Simulation summary

Si dangling bond (backed by three C) with N in place of the Si near the interface of SiO2 on the polar faces of 4H-SiC (model 2), 0.8 Å into the 4H-SiC from interface 1, the Si face, (0001), of 4H-SiC against SiO2 by HSE06 hybrid DFT (remark: one site in one model) -> net spin magnetic moment in charge state +1 1 μ_B, closest-neighbor bond length of the N atom, to C, charge state +1 1.516 Å, net atomic charge on the N atom from IAO population analysis, charge state +1 0.03 e, maximum Hirshfeld spin moment on a single atom (N), charge state +1 0.46 μ_B
one N2 molecule on free-standing pristine graphene, chemisorbed by r2SCAN+rVV10 (remark: bonds of the sheet break open; one such state, which may not be the lowest) -> net magnetic moment 0.00 μ_B
substitutional Au on the Si sublattice with added H, near the interface of HfO2/SiO2 on Si0.75Ge0.25(001) with the in-plane lattice constant of Si, 3.0 Å into the Si0.75Ge0.25 from interface 1, the upper (001) face of Si0.75Ge0.25 against SiO2 by HSE06 hybrid DFT (remark: one site in one model) -> net spin magnetic moment in charge state +1 1 μ_B, maximum Hirshfeld spin moment on a single atom (Si), charge state +1 0.24 μ_B
vacant Ga site near the interface of pseudomorphic Al0.25Ga0.75N on GaN(0001), 3.5 Å into the Al0.25Ga0.75N from interface 2, the N face, (000-1), of GaN against Al0.25Ga0.75N, at a site bonded to 4 N by HSE06 hybrid DFT (remark: one site in one model) -> net spin magnetic moment in charge state -1 2 μ_B, minimum N–N distance across the vacancy (q = -1) 3.47 Å, maximum Hirshfeld spin moment on a single atom (N), charge state -1 0.73 μ_B